DFT results

Calculations on S on O's site in cubic La2O3 in Ia-3 with HSE06 hybrid DFT yield a shortest S–O bond length, q = +6 of 1.52 Å, an off-centre displacement of the S atom at charge +6 of 2.61 Å, a shortest S–O bond length, q = +2 of 1.70 Å, an off-centre displacement of the S atom at charge +2 of 1.79 Å, a shortest S–La bond length, q = 0 of 2.67 Å and an off-centre displacement of the S atom at charge 0 of 0.46 Å.